gas-phase dissociative electron attachment e⁻ + PH(iPr) → PH + iPr⁻
functional: ωB97M-V//ωB97X-D3(BJ)
remark: not checked against measurements
thermodynamic threshold energy at 0 K: 2.98 eV